Calculations on hexagonal Zr3ZnAl3Ge2 [P-62m] with r2SCAN yield an ε2^inter(3 eV) of 21 and an ε2^inter(5 eV) of 11.

Calculations on rhombohedral Sc2Se3 (scandium(III) selenide) [R-3c] with r2SCAN yield a compression modulus of 72 GPa.

With r2SCAN, we obtain for cubic Ra2YRuO6 [Fm-3m] an Y 4d orbital occupancy per atom of 1.4, an occupied Y 4d band centre relative to the VBM of -3.16 eV, a Ru 4d orbital occupancy per atom of 5.6, an occupied Ru 4d band centre relative to the VBM of -4.07 eV, an O 2p orbital occupancy per atom of 5.1 and an occupied O 2p band centre relative to the VBM of -2.44 eV.

Calculations on monoclinic Rb3YSb2Se6 [C2/m] with r2SCAN+rVV10 yield a mean atomic volume of 30.4 Å^3/atom.